formula & symmetry & case & theory & volume [Å³/atom] \\
\hline
La3AuS6 & P-1, No. 2 & -1.2% (001) biaxial strain & PET-OMat-S (machine-learned potential) & 25.9 \\